Calculated properties

NaLi2H3N2 (Pm), C substitutional on N (4-fold site), 1 out of 8 | TASK | net magnetic moment of the simulation cell (spin only) 1 μ_B | largest single-site spin moment (m_max) 0.449 μ_B
Y4Sc2O9 (C2/m), neutral Sc-site vacancy, periodic cell with 30 atoms | r2SCAN | net magnetic moment of the simulation cell (spin only) 1 μ_B | largest single-site spin moment (m_max) 0.378 μ_B
AgNiSO4F (P-1), neutral Ni-site vacancy (site 1 of 2), periodic cell with 32 atoms | PBEsol (remark: doubtful: the moment doesn't fit the electron count, so bands are partly filled on this k-mesh) | net magnetic moment of the simulation cell (spin only) 3.778 μ_B | largest single-site spin moment (m_max) 1.693 μ_B
SrCaSn2Te4 (P2/m), neutral Sn on the Te site (next to 2 Ca, 3 Sn and 1 Sr), periodic cell with 32 atoms | r2SCAN | net magnetic moment of the simulation cell (spin only) 2 μ_B | largest single-site spin moment (m_max) 0.444 μ_B
La2W2O9 (P-1), Hf substitutional on W (5-fold site), 1 out of 4 | PBEsol (remark: doubtful: the cell isn't fully relaxed) | net magnetic moment of the simulation cell (spin only) 2 μ_B | largest single-site spin moment (m_max) 0.440 μ_B
SnSi9 (I-4), neutral Si interstitial, 30-atom cell | DD-r2SCANH (remark: doubtful) | net magnetic moment of the simulation cell (spin only) 0.000 μ_B
BaTiAs2O8 (P-3), neutral Ti-on-As antisite, 36-atom cell | r2SCAN | net magnetic moment of the simulation cell (spin only) 1 μ_B | largest single-site spin moment (m_max) 0.154 μ_B
VPd3 (Pm-3m), Mo substituting for V, 25% Mo | HSE06 | net magnetic moment of the simulation cell (spin only) 5.635 μ_B | largest single-site spin moment (m_max) 1.956 μ_B
WSnS4 (P-3m1), neutral S-on-W antisite, 48-atom cell | PBEsol | net magnetic moment of the simulation cell (spin only) 0.000 μ_B | largest single-site spin moment (m_max) 0.000 μ_B
TaSe2H (R3m), neutral Ta-site vacancy, periodic cell with 28 atoms | r2SCAN+D3(BJ) (remark: doubtful) | net magnetic moment of the simulation cell (spin only) 0.037 μ_B | largest single-site spin moment (m_max) 0.306 μ_B
MgInBr3 (Pnma), neutral In on the Mg site, periodic cell with 40 atoms | PBEsol (remark: doubtful) | net magnetic moment of the simulation cell (spin only) 0.333 μ_B | largest single-site spin moment (m_max) 0.112 μ_B
alpha-SrSiO3 (C2/c), Nb substitutional on Si (site 2 of 2), 1 out of 6 | r2SCAN | net magnetic moment of the simulation cell (spin only) 1 μ_B
KCrSeTe (R3m), neutral Cr-site vacancy, periodic cell with 28 atoms | PBEsol (remark: doubtful: the moment doesn't fit the electron count, so bands are partly filled on this k-mesh) | net magnetic moment of the simulation cell (spin only) 15.44 μ_B | largest single-site spin moment (m_max) 2.800 μ_B
Ga4Al2N3P3 (R3), neutral Ga-site vacancy (next to 3 N and 1 P), periodic cell with 24 atoms | WC | net magnetic moment of the simulation cell (spin only) 0.996 μ_B | largest single-site spin moment (m_max) 0.098 μ_B
In2Ga4P5Sb (Cm), neutral Ga-site vacancy (site 4 of 4), periodic cell with 36 atoms | PBEsol (remark: doubtful) | net magnetic moment of the simulation cell (spin only) 0.290 μ_B | largest single-site spin moment (m_max) 0.026 μ_B
wolframite-type MgWO4 (P2/c), As substitutional on O (next to 1 W), 1 out of 16 | MS0 | net magnetic moment of the simulation cell (spin only) 1 μ_B | largest single-site spin moment (m_max) 0.587 μ_B
K3Na3Pt3SbTe5 (Cm), middle dopant–dopant configuration | TM | net magnetic moment of the simulation cell (spin only) 2 μ_B | largest single-site spin moment (m_max) 0.211 μ_B
H4CoO2Br2 (C2/m), I substitutional on Br, 1 out of 6 | TM | net magnetic moment of the simulation cell (spin only) 9 μ_B | largest single-site spin moment (m_max) 2.573 μ_B
layered perovskite Rb2NiF4, Al substitutional on Ni, 1 out of 4 | PBEsol (remark: doubtful: the moment doesn't fit the electron count, so bands are partly filled on this k-mesh) | net magnetic moment of the simulation cell (spin only) 1.169 μ_B | largest single-site spin moment (m_max) 1.513 μ_B
Mo3SnS7Te (P3m1), Cr substituting for Mo (site 1 of 3), 1 in 9 | N12-SX | net magnetic moment of the simulation cell (spin only) 0.099 μ_B | largest single-site spin moment (m_max) 1.853 μ_B
Ac3O4I (P4/mmm), neutral I-site vacancy, periodic cell with 32 atoms | r2SCAN+D3(BJ) (remark: doubtful) | net magnetic moment of the simulation cell (spin only) 0.111 μ_B | largest single-site spin moment (m_max) 0.003 μ_B
HfSnO4 (I-4m2), Sc substitutional on Hf, 1 out of 5 | GAM | net magnetic moment of the simulation cell (spin only) 1 μ_B | largest single-site spin moment (m_max) 0.093 μ_B
In5AlP6 (C2), neutral P interstitial, periodic cell with 36 atoms | PBEsol (remark: doubtful: it relaxed to a cell whose proportions differ from the given one's by over 8%) | net magnetic moment of the simulation cell (spin only) 1 μ_B | largest single-site spin moment (m_max) 0.225 μ_B
VHf3TaS10 (P3m1), neutral Hf interstitial, periodic cell with 45 atoms | LDA (remark: doubtful) | net magnetic moment of the simulation cell (spin only) 3.225 μ_B
stibnite Sb2S3 (Pnma), Mn substitutional on Sb (5-fold site), 1 out of 16 | MGGAC | net magnetic moment of the simulation cell (spin only) 3.989 μ_B | largest single-site spin moment (m_max) 3.825 μ_B
BaNiO3 (P6_3mc), Re substitutional on Ni, 1 out of 6 | RS-DDH | net magnetic moment of the simulation cell (spin only) 3 μ_B | largest single-site spin moment (m_max) 1.492 μ_B
KCdCO3F (P-6c2), neutral Cd-site vacancy, periodic cell with 42 atoms | optB88-vdW (remark: doubtful) | net magnetic moment of the simulation cell (spin only) 2.001 μ_B
CsKIn2I4 (P2/m), neutral In-site vacancy (site 2 of 2), periodic cell with 32 atoms | DD-RSH-CAM | net magnetic moment of the simulation cell (spin only) 1 μ_B | largest single-site spin moment (m_max) 0.186 μ_B
Tl2InBiBr6 (R3), Cd substitutional on Tl (site 2 of 2), 1 out of 8 | PBEsol (remark: doubtful: the moment doesn't fit the electron count, so bands are partly filled on this k-mesh) | net magnetic moment of the simulation cell (spin only) 0.750 μ_B | largest single-site spin moment (m_max) 0.171 μ_B
HgZnTe2 (P63mc), Ga substituting for Zn, 1 in 8 | HSE06 (remark: doubtful) | net magnetic moment of the simulation cell (spin only) 0.000 μ_B | largest single-site spin moment (m_max) 0.000 μ_B
BeCu2I4 (I-42m), neutral Be-site vacancy, periodic cell with 35 atoms | WC (remark: doubtful) | net magnetic moment of the simulation cell (spin only) 0.500 μ_B | largest single-site spin moment (m_max) 0.029 μ_B
tetragonal rutile VO2, Si substitutional on O, 1 out of 16 | HSE06 | net magnetic moment of the simulation cell (spin only) 12 μ_B | largest single-site spin moment (m_max) 1.832 μ_B